Q: What does B2GP-PLYP-D3(BJ)//ωB97X-D3(BJ) give for the gas-phase dissociative electron attachment e⁻ + SiF3(OtBu) → SiF2(OtBu) + F⁻ (remark: not checked against measurements)?
A: The thermodynamic threshold (T = 0 K) is 3.64 eV.

Task: estimate the r2SCAN on HSE06 geometries result for a vacancy of Sn in rutile SnO2 [P42/mnm] (charge -2, spin 1, about Ci symmetry, nucleus: Sn with 6 O at 2.02 to 2.08 Å, 2.07 Å from the atom with the most spin, mean of 2 alike) (remark: this charge is never the stable one; the isotropic part lacks core polarization).
Answer: isotropic ¹¹⁹Sn hyperfine coupling constant A_iso 125 MHz and A_dip(¹¹⁹Sn) (A∥ = A_iso + 2A_dip) 2.82 MHz

Task: estimate the optB88-vdW//rev-vdW-DF2 result for the reaction Ir(EtCp)(cod)* → Ir(cod)* + (EtCp)* on Ir(111) precovered with 5.0 O per nm² (1.61 nm² cell, cod: 1,5-cyclooctadiene) (remark: the same calculation in rev-vdW-DF2 missed its lab check on clean surfaces' barriers; any barrier to entering the layer is left out; the saddle is mainly another motion than the bond's breaking).
Answer: apparent activation energy relative to the gas-phase reactant -0.72 eV

Q: What does r2SCAN-D4/SMD//B3LYP-D4 with no outer waters and a literature proton hydration energy give for the aqueous equilibrium [Ga(C6H5O2)(H2O)4]²⁺ ⇌ [Ga(C6H4O2)(H2O)4]⁺ + H⁺ (ligand, in any protonation state: catecholate) (remark: the same calculation in ωB97M-V/SMD missed its lab check; the method's mean absolute error on like measurements is 4.0 log units)?
A: The acid ionization constant (pK_a) at 25 °C is -5.4.

Task: estimate the HSE06 ΔSCF on r2SCAN+rVV10 geometries result for an O atom (bonded to C, and to Hf of the surface; O-C 1.28 Å, O-surface Hf 2.22 Å) of intact adsorbed Mo(CO)6 on hydroxylated (-111) face of monoclinic-phase HfO2 bearing 2.3 terminal and 2.3 bridging OH groups per square nanometer (surface concentration Γ = 0.76 nm⁻²) (remark: not checked against measurements; a bond of the surface opens).
Answer: core-level O 1s binding-energy shift (relative to O bonded to C in gaseous hexacarbonylmolybdenum) -3.31 eV

Task: estimate the transition-state theory on r2SCAN+rVV10 result for one He atom in vitreous HfAl2O5 (diffusion bottleneck of a single cell, in an Al4Hf2O6 ring, centered 1.55 Å from the closest atom of the guest-free glass, closest contact d(He–O) = 2.06 Å) (remark: not checked against measurements; a learned potential made the glass; uncertain by an order of magnitude or more; a real film may be far more permeable).
Answer: cell-specific log10 permeability (mol/(m s Pa), dilute gas, T = 25 °C) -33.4, cell-specific log10 permeability (mol/(m s Pa), dilute gas, T = 200 °C) -26.0 and cell-specific log10 permeability (mol/(m s Pa), dilute gas, T = 400 °C) -22.2

Q: What does CCSD(T)//ωB97X-D3(BJ) give for gas-phase negative ion formation via e⁻ + HCS → CH⁻ + S (remark: not checked against measurements)?
A: The thermodynamic threshold (T = 0 K) is 4.73 eV.

Task: estimate the r2SCAN+rVV10 result for the reaction Mo(NMe2)4 → C8H23MoN4* + H* (by C-H scission; Mo(NMe2)4 = tetrakis(dimethylamido)molybdenum) at a full inhibitor layer of acetylacetone (enol) (bound by Hacac → C5H7O2* + ½ H2; 2.7 per nm²), less one molecule per cell, on bare W(110) (1.48 nm² cell) (remark: not checked against measurements).
Answer: energy change of reaction from isolated reactants to adsorbed products -1.85 eV

Q: What does transition-state theory on optB88-vdW//r2SCAN+rVV10 give for bis(ethylcyclopentadienyl)ruthenium adsorbed on a full inhibitor layer of ethanol (bound by EtOH + OH* → C2H5O* + H2O; 5.6 per nm²), less one molecule per cell, on model native oxide of Cu: Cu2O(100), bridging OH coverage 5.6 per nm² (1.43 nm² of surface per supercell) (remark: not checked against measurements; with estimated vibrations)?
A: The k_B T² d ln k_des/dT for molecular desorption at 250 °C is 0.78 eV, the log10 of the first-order rate constant for molecular desorption in s⁻¹ at 150 °C is 8.9, the log10 of the first-order rate constant for molecular desorption in s⁻¹ at 250 °C is 10.7 and the log10 of the first-order rate constant for molecular desorption in s⁻¹ at 350 °C is 11.9.

Task: estimate the transition-state theory on HSE06-D3(BJ)//r2SCAN+rVV10 result for the reaction N-H* + RuCp2 → N-Ru(C5H5)* + CpH (RuCp2 = bis(cyclopentadienyl)ruthenium) at a full inhibitor layer of acetylacetone (enol) (bound by Hacac + NH2* → C5H7O2* + NH3; 3.4 per nm²), less one molecule per cell, on a-Si3N4 with 4.3 NH2/nm² and 4.3 NH/nm² (lateral cell area 1.16 nm², under 10 Pa of gas) (remark: not checked against measurements; its edge-sharing tetrahedra may be unusually reactive; one patch of a glass that a learned potential made; the slab has a lower form; with estimated vibrations).
Answer: activation energy of the reaction from the adsorbed state, from the local Arrhenius slope at 250 °C 3.94 eV, log10 of the rate constant from the adsorbed state in s⁻¹ at 250 °C -26.2, base-10 logarithm of the reverse rate coefficient in s⁻¹ at 250 °C 7.5 and log10 of the probability of reaction per gas-surface collision at 250 °C -36.5

Q: What does HSE give for I on Te's site in free-standing monolayer 2H-MoTe2 (remark: not checked against measurements)?
A: The E_form of the neutral defect relative to elemental solid I and solid Te is 1.15 eV.

Task: estimate the rev-vdW-DF2 result for the reaction RuCl2* + H* → RuCl* + HCl* on Ru/Si-terminated CsCl-type RuSi(110) (remark: this method missed its lab check).
Answer: activation energy relative to the separately adsorbed reactants 1.55 eV

Q: What does ωB97M-V//ωB97X-D3(BJ) give for the gas-phase dissociative ionization e⁻ + YCl2(OiPr) → YCl2 + OiPr⁺ (rearranged) + 2 e⁻ (remark: not checked against measurements)?
A: The thermodynamic threshold (T = 0 K) is 10.70 eV.

Q: What does LDA on r2SCAN+rVV10 geometries give for a ferroelectric Pca2_1 Hf0.5Zr0.5O2(111) film sandwiched between Ru(0001) electrodes under short-circuit conditions (6 cation planes thick, ordered alloy, hcp Ru strained to fit the film, abrupt single-domain model, polarization counted from cubic fluorite, with 1/4 O removed for each outermost cation at its top interface, at the bottom electrode) (remark: the same calculation in r2SCAN+rVV10 missed its lab check; includes any change in the interface's bonding)?
A: The change in the interfacial barrier E_C − E_F on ferroelectric switching (P away from minus toward the electrode) is -0.21 eV.

Q: What does scalar-relativistic Hartree-Fock give for a neutral Rb atom interacting with a neutral Ba atom in vacuum (ΔE = E_pair − ΣE_atom, lowest electronic state identified) (remark: not checked against measurements)?
A: The pair potential V(r) at r = 0.8 Å is 626.6 eV, the pair potential V(r) at r = 0.9 Å is 408.0 eV, the pair potential V(r) at r = 1 Å is 279.3 eV, the pair potential V(r) at r = 1.1 Å is 197.4 eV, the pair potential V(r) at r = 1.2 Å is 141.6 eV and the pair potential V(r) at r = 1.3 Å is 102.6 eV.

Task: estimate the r2SCAN on r2SCAN+rVV10 geometries result for a surface Rh atom (bonded to 9 Rh, and to F of the adsorbate; level with the adsorbate-free surface's top heavy atom; one of 3 alike) beside adsorbed atomic F on pristine Rh(111) (surface concentration Γ = 1.01 nm⁻²).
Answer: ground-state q_Bader(Rh) 0.13 e and QTAIM charge of Rh in the presence of the core hole, including the hole's charge 0.00 e

Q: What does HSE06 + Boltzmann transport with a constant mean free path give for Heusler CuNi2Sb (r²SCAN geometry) (remark: not checked against measurements; the lattice has imaginary phonons at 295 K in one or more functionals)?
A: The orbital MR (B ⊥ I, Bλ = 100 T nm, three-axis average) is 0.41 %, the orbital MR (B ⊥ I, Bλ = 1000 T nm, three-axis average) is 13 %, the ordinary (orbital) longitudinal magnetoresistance averaged over three axes at a field–mean-free-path product of 100 T nm is 0.15 % and the ordinary (orbital) longitudinal magnetoresistance averaged over three axes at a field–mean-free-path product of 1000 T nm is 6.6 %.

Q: What does r²SCAN give for N_i at the core of the undissociated 60° dislocation in Si [Fd-3m, no. 227] (Burgers vector 1/2⟨110⟩, line along ⟨110⟩, glide plane (111), core structure: glide set, with a 5/7 ring and its core atoms paired along the line, one defect per 15.4 Å of line)?
A: The distance between nitrogen and its closest atom in the bulk, charge 0 is 1.72 Å, the Löwdin partial charge of N in the bulk for the 0 charge state is -0.94 e, the local magnetic moment of N in the bulk host, charge state 0 (Hirshfeld partitioning) is 0.04 μB and the ΔV_rel (bulk, q = 0) is 4.6 Å3.

Task: estimate the GGA-PBEsol result for AlN [P6_3mc, no. 186] (wurtzite phase, tensile loading in the [0001] direction under 4 GPa constant confining pressure, remaining stresses relaxed, stress and strain measured from the hydrostatically compressed state).
Answer: Cauchy stress at 1% tensile strain 3.20 GPa, Cauchy stress at 2.5% tensile strain 8.26 GPa, Cauchy stress at 5% tensile strain 17.0 GPa, Cauchy stress at 7.5% tensile strain 25.6 GPa, Cauchy stress at 10% tensile strain 33.4 GPa and Cauchy stress at 12.5% tensile strain 40.0 GPa

Q: What does ωB97X-D3(BJ) give for gaseous SiMe3⁻ (singlet, anion of: trimethylsilyl radical)?
A: The ZPE is 2.944 eV.

Task: estimate the PBE0-D3(BJ) result for gaseous AsEt2.
Answer: total dipole moment 1.29 D, HOMO eigenvalue -5.73 eV, computed E_gap (HOMO-LUMO) 3.53 eV, zero point energy 341.7 kJ mol⁻¹, standard molar entropy S°_m(298 K) 366 J/(mol K) and harmonic wavenumber of the most intense infrared absorption 3042 cm-1

Q: What does harmonic transition-state theory on optB88-vdW//rev-vdW-DF2 give for splitting of chemisorbed Si2Cl6 into adsorbed SiCl2SiCl3 and a chlorine adatom on Si-terminated Mo3Si(110) (remark: the same calculation in rev-vdW-DF2 missed its lab check on barriers; DFT didn't follow the whole path)?
A: The log10(k_f/s⁻¹) at 200 °C is 11.6, the log10(k_f/s⁻¹) at 300 °C is 11.7, the log10(k_f/s⁻¹) at 400 °C is 11.8, the common logarithm of the rate constant of the back reaction in s⁻¹ per site, at 300 °C and unit coverages is 0.2 and the log10 of the reaction probability per gas-surface collision at 300 °C is -0.1.

Q: What does rev-vdW-DF2 give for Ru(EtCp)(dmpd) adsorbed on Ru(0001) precovered with 5.0 H per nm² (1.59 nm² cell, dmpd: 2,4-dimethylpentadienyl) (remark: this method missed its lab check on clean surfaces; the search may have missed a lower arrangement of the layer)?
A: The chemisorption or physisorption energy (negative if bound) is -1.43 eV and the ΔΔE_ads vs. clean surface (positive = weaker binding) is 0.06 eV.

Task: estimate the B2GP-PLYP-D3(BJ)//ωB97X-D3(BJ) result for the Ir(CO)3 + I⁻ channel of DEA to gaseous IrI(CO)3 (remark: not checked against measurements).
Answer: thermodynamic threshold (T = 0 K) 0.18 eV

Task: estimate the ωB97M-V//ωB97X-D3(BJ) result for the gas-phase dissociation IrO(OH)⁺ → IrO⁺ + OH (remark: not checked against measurements).
Answer: ΔE of dissociation at 0 K 4.07 eV

Task: estimate the HSE result for wurtzite AlN with Zn on 8.33% of the cation sites and Ge on 8.33% of the cation sites (stress-free, one quasi-random Al40Zn4Ge4N48 cell).
Answer: static dielectric constant perpendicular to c at fixed strain 8.13 and ε_∥(0) for E ∥ c at fixed strain 9.55

Task: estimate the CCSD(T)//PBE0-D3(BJ) result for the gas-phase reaction Sc(MeCp)3 → Sc(MeCp)2 + MeCp (remark: not checked against measurements).
Answer: bond dissociation enthalpy (BDE) at 298 K 313.6 kJ mol⁻¹

Q: What does scalar-relativistic r2SCAN give for a neutral Al atom interacting with a neutral Ca atom in vacuum (lowest-energy electronic state found)?
A: The energy of the second-lowest electron configuration found relative to the lowest at r = 1.4 Å is 0.44 eV, the energy of the second-lowest electron configuration found relative to the lowest at r = 1.5 Å is 0.36 eV, the energy of the second-lowest electron configuration found relative to the lowest at r = 1.6 Å is 0.22 eV, the energy of the second-lowest electron configuration found relative to the lowest at r = 1.8 Å is 0.14 eV, the energy of the second-lowest electron configuration found relative to the lowest at r = 2 Å is 0.57 eV and the energy of the second-lowest electron configuration found relative to the lowest at r = 2.4 Å is 0.67 eV.

Task: estimate the one-shot HSE06 on r2SCAN+rVV10 orbitals and geometries result for an isolated slab with 10 metal-atom layers built from bulk ferroelectric Pca21 Hf0.5Zr0.5O2 in the (011) orientation (c-axis polarization, alternating hafnium and zirconium planes, uncovered surfaces) (remark: not checked against measurements; it may have no barrier to the lower form; only metastable; the k-mesh can miss a band edge).
Answer: E_ea relative to the bulk conduction-band edge (positively polarised face) 0.24 eV and E_vac − E_CBM(bulk) at the negative polar face 2.70 eV

Q: What does HSE give for Lu-doped wurtzite AlN with Lu on 41.7% of cation sites (unstressed single-domain crystal, disorder represented by a single Al28Lu20N48 quasirandom cell) (remark: not checked against measurements)?
A: The C11 is 259 GPa, the C12 is 131 GPa, the C13 is 127 GPa, the C33 is 194 GPa and the C44 is 85 GPa.

Q: What does ωB97M-V/SMD//B3LYP-D4 give for the aqueous cleavage of the Si-N bond of Si(NH2)3-NHSiH3 (a cluster model of silicon nitride) by H2SO4 (3 further explicit waters, etchant at 1 mol/L, its parts already together, associative path) (remark: this method missed its lab check; the change with temperature is unreliable; probably overstates the barrier, as another protonated group would leave first; ωB97M-V's Si-N barriers are far below those from measured etch rates)?
A: The largest free energy barrier at 80 °C measured from the reactants or any preceding minimum is 56.3 kJ mol⁻¹, the log10 of the pseudo-first-order Eyring rate constant per bond in s⁻¹ at 80 °C and 1 mol/L preassociated etchant is 4.5, the largest free energy barrier at 160 °C measured from the reactants or any preceding minimum is 58.4 kJ mol⁻¹ and the log10 of the pseudo-first-order Eyring rate constant per bond in s⁻¹ at 160 °C and 1 mol/L preassociated etchant is 5.9.

Q: What does r2SCAN+rVV10 give for diethylzinc on a clean copper (100) surface (intact molecule, surface coverage 0.99 nm^-2)?
A: The shortest adsorbate–surface Zn–Cu distance is 2.44 Å, the shortest adsorbate–surface C–Cu distance is 2.46 Å and the largest Zn-C bond length change upon adsorption is 0.087 Å.